Cs3Pb2P7O21 in P-1; r²SCAN; hole mass (at 3° from [1−10]) 7.1 m_e
LiMnH4P4O14 in P-1; HSE; sizes of the largest moments within atomic spheres (Mn) 3.31 μB